DFT results

HSEsol run on cubic potassium thioantimonate (K₃SbS₄) [I4̄3m, no. 217] finished: formation energy = -0.98 eV/atom
r²SCAN run on β-AuTi₃ finished: formation energy = -0.39 eV/atom